DFT results

With ωB97M-V//ωB97X-D3(BJ), we obtain for the gas-phase dissociation GeMe3(OCH2CF3)⁻ → GeMe2(OCH2CF3) + CH3⁻ (remark: not checked against measurements; the ion is at best metastable; a dipole-bound anion wouldn't show in this basis) a ΔE_diss(0 K) of 2.65 eV.
Calculations on the point defect H_{O} in baddeleyite (ZrO2) (threefold-coordinated O site, +1 charge state, free-carrier scattering neglected, defect concentration 1×10²⁰ cm⁻³) with r2SCAN + T-matrix and Boltzmann transport (remark: this method missed its lab check on dopants that give free carriers; the defect's scattering is probably a little low; the host's anharmonic force constants fit less well than usual) yield a mean phonon relaxation rate due to defect scattering at 1.5 THz of 0.65 ns⁻¹, a mean phonon relaxation rate due to defect scattering at 2 THz of 2.1 ns⁻¹, a mean phonon relaxation rate due to defect scattering at 3 THz of 14 ns⁻¹, a mean phonon relaxation rate due to defect scattering at 4 THz of 39 ns⁻¹, a mean phonon relaxation rate due to defect scattering at 6 THz of 50 ns⁻¹ and a mean phonon relaxation rate due to defect scattering at 8 THz of 66 ns⁻¹.
With ωB97M-V on a saddle from the learned potential OrbMol-v2, we obtain for gas-phase silyl group transfer between RhCl3 and Si2H6 producing Rh(SiH3)Cl2 and SiH3Cl (remark: not checked against measurements; DFT didn't confirm this saddle; a ground state's spin is unsure) a transition-state electronic energy relative to the separated reactants (triplet path) of -59.4 kJ/mol.
With harmonic transition-state theory on optB88-vdW//rev-vdW-DF2, we obtain for the elementary step MoOI3* + * → MoI3* + O* on Mo(110) (remark: the same calculation in rev-vdW-DF2 missed its lab check on barriers; a bond is so stretched that an adsorbate may be little more than its pieces; further bonds break past the saddle) a lg(k_rev/s⁻¹) at 300 °C, site-normalised, unit coverages of 8.4.
With r2SCAN ΔSCF, we obtain for a Zn atom (with a share of the trapped electrons; neighbours O at 1.93 and 1.97 Å; nearest metal Ga at 2.34 Å; 1.66 Å from the defect) at an O vacancy (charge 0; the missing O was bonded to 2 Ga and 3 Zn; nearest metals Zn at 1.7 Å, Ga at 1.7 Å, Ga at 2.3 Å, Zn at 2.4 Å and Zn at 2.5 Å) in InGaZnO4 in a low-density amorphous state at 5.53 g/cm³ (remark: not checked against measurements; a learned potential made the glass) a Zn 2p chemical shift in binding energy, referenced to the average of all Zn sites in the defect-free film of 0.57 eV.
With rev-vdW-DF2, we obtain for Si in place of one Co atom 3.0 Å below the Co/Si-terminated CoSi(100) surface (remark: metastable, as a structure with a displaced host atom lies lower) a Si z-coordinate relative to the top atoms of the clean slab (positive towards vacuum) of -2.83 Å, a distance of Si from the ideal lattice position of 0.24 Å, a Si–Co nearest-neighbour distance of 2.39 Å, a distance from the Si atom to its nearest Si neighbor of 2.47 Å, an atoms-in-molecules (AIM) charge of silicon of 0.27 e and a maximum atomic displacement d_max in the host of 0.41 Å.
With r2SCAN+rVV10, we obtain for ilmenite-type LaErO3 (stress-free) (remark: not checked against measurements; the ilmenite-type cell's phonons weren't tested) a ΔE vs. perovskite of 333.9 meV per formula unit.
Calculations on Mn segregated at the Σ9 (221)[1-10] symmetric tilt grain boundary in fcc Rh (solute concentration at the boundary of 1 atom/0.87 nm²) with DFT (r2SCAN) (remark: not checked against measurements; the host has moments that may be an artifact) yield a solute segregation energy at the fracture surface, lowest-energy site of both surfaces, relative to a substitutional site in bulk Rh (negative means attraction to the surface) of -0.44 eV.